Compound	System	Theory	Remark	Effective correlation energy U_eff [eV]
O_i in amorphous InGaZnO4 with a low mass density of 5.24 g/cm³	at a site where it rests at charge 0 as a peroxide ion, with O bonded to Ga at 1.93 Å, In at 2.14 Å, and O bonded to In at 2.24 Å, Zn at 2.31 Å, In at 2.31 Å	DD-PBE0	a learned potential made the glass; not checked against measurements, and a related check on crystals missed; a single hole may be bound too weakly; one site in one model	-0.50